{"formula": "Si(100)-(2×1), with one H on each dimer atom", "case": "etch step (*Si)2(*SiH)SiF + HF(g) + H2O(g) → (*Si)2SiF2 + *SiH2 + H2O(g) (HF breaking the Si-Si dimer bond, with H2O as the proton's relay; doped with P; P in place of a subsurface Si, two bonds from the site), 1.18 nm² cell", "xc": "HSE06-D3(BJ)//r2SCAN+rVV10", "remark": "a state is metallic, and so sensitive to the k-mesh; its electronic state is in doubt; its k-points omit Γ, so the gap may be too wide; the saddle covers only part of the step", "calculated electronic gap of the thin slab model at the TS geometry, counting surface states [eV]": 0.00}
{"formula": "hydroxylated monoclinic ZrO2(-111), with 2.3 terminal OH, 2.3 bridging OH and 2.3 H2O per nm²", "case": "etch step *Zr + *OH + HCl(g) → *Zr-Cl + H2O(g) (HCl turning OH into H2O), supercell cross-section 1.33 nm²", "xc": "HSE06-D3(BJ)//r2SCAN+rVV10", "calculated HOMO–LUMO gap of the thin slab before the step, including surface states [eV]": 5.58, "vacuum-referenced highest occupied eigenvalue of the slab prior to the step [eV]": -7.37, "E_LUMO − E_vac of the slab before reaction [eV]": -1.79, "calculated E_LUMO − E_HOMO of the reacted thin slab (surface states counted, any gas product removed) [eV]": 5.51, "highest occupied energy level of the slab relative to vacuum after the reaction step and removal of any gaseous product [eV]": -7.54, "vacuum-referenced energy of the slab's lowest unoccupied state after reaction and desorption of any volatile product [eV]": -2.03}
{"formula": "amorphous Si3N4 substrate covered with NH2 at 4.3 per nm² and NH at 4.3 per nm²", "case": "etch step (*N)Si(OH)3 + H2O(g) → *NH + Si(OH)4(g) (H2O breaking the last Si-N back bond; once the site has reacted with 2 H2O), Si site with initial Si-O bond lengths of 1.62, 1.64 and 1.64 Å and Si-N of 1.75 Å, cleavage of the 1.75 Å bond, 1.16 nm² surface cell", "xc": "HSE06-D3(BJ)//r2SCAN+rVV10", "remark": "its edge-sharing tetrahedra may be unusually reactive; one patch of a glass that a learned potential made; one site of one small amorphous model; the surface is metastable, as it has a lower form", "calculated E_LUMO − E_HOMO of the reacted thin slab (surface states counted, any gas product removed) [eV]": 4.46, "highest occupied energy level of the slab relative to vacuum after the reaction step and removal of any gaseous product [eV]": -5.30, "vacuum-referenced energy of the slab's lowest unoccupied state after reaction and desorption of any volatile product [eV]": -0.84}
{"formula": "low-cristobalite SiO2(101) carrying 4.9 single (Q³) SiOH groups per 100 Å²", "case": "reaction O-Zr(C5H5)(NMe2)2* + NH2 → O-Zr(C5H5)(NMe2)(NMeCH2)* + NH3 (hydrogen abstraction by a radical; following O-H* + ZrCp(NMe2)3 → O-Zr(C5H5)(NMe2)2* + HNMe2; the grafted Zr is bonded to one O of the surface), slab area 1.63 nm² per cell", "xc": "HSE06-D3(BJ)//r2SCAN+rVV10", "calculated HOMO–LUMO gap of the thin slab before reaction (including surface states) [eV]": 4.97, "position of the slab's highest filled level on the vacuum scale prior to the reaction step [eV]": -5.95, "vacuum-referenced LUMO level of the slab prior to the reaction [eV]": -0.98, "calculated E_gap (thin slab, incl. surface states, TS) [eV]": 2.66, "calculated electronic gap of the thin slab model with its surface states following the reaction and release of any volatile product [eV]": 2.14, "slab HOMO energy vs. vacuum after reaction (any gas-phase product removed) [eV]": -4.07}
{"formula": "fluorinated bixbyite In2O3(111), with 3.4 bridging F per nm²", "case": "etch step *InF2 + *O + HF(g) + HF(g) → *InF2-F + *O-H + HF(g) (HF splitting its H-F bond over InF2 and O, with a second HF as the proton's relay), 1.78 nm² cell", "xc": "HSE06-D3(BJ)//r2SCAN+rVV10", "calculated HOMO–LUMO gap of the thin slab before the step, including surface states [eV]": 2.70, "vacuum-referenced highest occupied eigenvalue of the slab prior to the step [eV]": -7.98, "E_LUMO − E_vac of the slab before reaction [eV]": -5.27, "calculated E_LUMO − E_HOMO of the reacted thin slab (surface states counted, any gas product removed) [eV]": 2.72, "highest occupied energy level of the slab relative to vacuum after the reaction step and removal of any gaseous product [eV]": -8.18, "vacuum-referenced energy of the slab's lowest unoccupied state after reaction and desorption of any volatile product [eV]": -5.46}
{"formula": "InP (001) 2x2 with H surface termination", "case": "reaction As4(g) → As4* (adsorption of a growth species), one H on each dimer, 1.39 nm² cell", "xc": "HSE06-D3(BJ)//r2SCAN+rVV10", "remark": "its k-points omit Γ, so the gap may be too wide", "calculated gap of the thin slab with its surface states (before adsorption) [eV]": 1.90, "highest occupied level of the slab (before adsorption, relative to vacuum) [eV]": -5.30, "lowest unoccupied level of the slab (before adsorption, relative to vacuum) [eV]": -3.40, "calculated gap of the thin slab with its surface states (with the molecule adsorbed) [eV]": 1.90, "highest occupied level of the slab (with the molecule adsorbed, relative to vacuum) [eV]": -5.12, "lowest unoccupied level of the slab (with the molecule adsorbed, relative to vacuum) [eV]": -3.22}
{"formula": "dimerized Si0.5Ge0.5(100)-(2×1) with all dimer atoms singly capped by hydrogen", "case": "etch step (*Si)Ge(OH)3 + H2O(g) → *SiH + Ge(OH)4(g) (H2O breaking the last Ge-Si back bond; once the site has reacted with 2 H2O), Ge site with initial Ge-O bond lengths of 1.78, 1.79 and 1.80 Å and Ge-Si of 2.39 Å, cleavage of the 2.39 Å bond, 1.22 nm² surface cell", "xc": "HSE06-D3(BJ)//r2SCAN+rVV10", "remark": "its k-points omit Γ, so the gap may be too wide; may include the relief of strain in an etched pit; one random arrangement of the alloy", "calculated E_LUMO − E_HOMO of the reacted thin slab (surface states counted, any gas product removed) [eV]": 2.20, "highest occupied energy level of the slab relative to vacuum after the reaction step and removal of any gaseous product [eV]": -5.28, "vacuum-referenced energy of the slab's lowest unoccupied state after reaction and desorption of any volatile product [eV]": -3.08}
{"formula": "H-Ge(100) surface (2×1, 1 H on each dimer atom)", "case": "etch step (*Ge)2GeF2 + HCl(g) → (*Ge)GeClF2 + *GeH (HCl breaking the Ge-Ge back bond; once the site has reacted with 1 HF), supercell cross-section 1.28 nm²", "xc": "HSE06-D3(BJ)//r2SCAN+rVV10", "remark": "its k-points omit Γ, so the gap may be too wide", "calculated HOMO–LUMO gap of the thin slab before the step, including surface states [eV]": 1.84, "vacuum-referenced highest occupied eigenvalue of the slab prior to the step [eV]": -5.46, "E_LUMO − E_vac of the slab before reaction [eV]": -3.62, "calculated electronic gap of the thin slab model at the TS geometry, counting surface states [eV]": 1.44, "calculated HOMO–LUMO gap of the thin slab with the reaction products adsorbed, including surface states [eV]": 1.85}
{"formula": "AlN(10-10) (clean surface)", "case": "etch step PF3(g) → F (on 1 Al) + PF2 (on 1 Al and 1 N) (PF3 breaking its P-F bond), supercell cross-section 0.93 nm²", "xc": "r2SCAN+rVV10", "calculated HOMO–LUMO gap of the thin slab before the step, including surface states [eV]": 3.12, "calculated HOMO–LUMO gap of the thin slab with the reaction products adsorbed, including surface states [eV]": 2.82}
{"formula": "clean amorphous InGaZnO4 surface", "case": "reaction MoO2Cl2 → MoO2Cl* + Cl* (dissociative adsorption), slab area 1.16 nm² per cell", "xc": "r2SCAN+rVV10", "remark": "one patch of a glass that a learned potential made", "calculated HOMO–LUMO gap of the thin slab before reaction (including surface states) [eV]": 1.92, "calculated E_gap (thin slab, incl. surface states, TS) [eV]": 1.63, "calculated HOMO–LUMO gap of the thin slab with adsorbed reaction products (including surface states) [eV]": 1.63}
{"formula": "fluorinated β-Ga2O3(010), with 2.9 terminal F and 8.7 bridging F per nm²", "case": "etch step *GaF3 + HF(g) → *GaF3-F + H (on 1 O) (HF splitting its H-F bond), supercell cross-section 1.37 nm²", "xc": "HSE06-D3(BJ)//r2SCAN+rVV10", "remark": "the surface is metastable, as it has a lower form", "calculated HOMO–LUMO gap of the thin slab before the step, including surface states [eV]": 4.51, "vacuum-referenced highest occupied eigenvalue of the slab prior to the step [eV]": -9.85, "E_LUMO − E_vac of the slab before reaction [eV]": -5.34, "calculated electronic gap of the thin slab model at the TS geometry, counting surface states [eV]": 4.56, "calculated HOMO–LUMO gap of the thin slab with the reaction products adsorbed, including surface states [eV]": 4.56}
{"formula": "Si(001)-2×1 with H termination", "case": "neutral Pb atom on Si's site, slab area 2.36 nm² per cell", "xc": "HSE06-D3(BJ)//r2SCAN+rVV10", "remark": "its k-points omit Γ, so the gap may be too wide", "calculated gap of the thin slab with its surface states (with Pb in the fourth atomic layer (between the dimer rows)) [eV]": 1.77, "highest occupied level of the slab (with Pb in the fourth atomic layer (between the dimer rows), relative to vacuum) [eV]": -5.23, "lowest unoccupied level of the slab (with Pb in the fourth atomic layer (between the dimer rows), relative to vacuum) [eV]": -3.46, "calculated gap of the thin slab with its surface states (with Pb in the fourth atomic layer (under a dimer row)) [eV]": 1.76, "highest occupied level of the slab (with Pb in the fourth atomic layer (under a dimer row), relative to vacuum) [eV]": -5.23, "lowest unoccupied level of the slab (with Pb in the fourth atomic layer (under a dimer row), relative to vacuum) [eV]": -3.47}